Computed values

- Mn3Ni9Ga4 (No. 123): r²SCAN bulk modulus K 175 GPa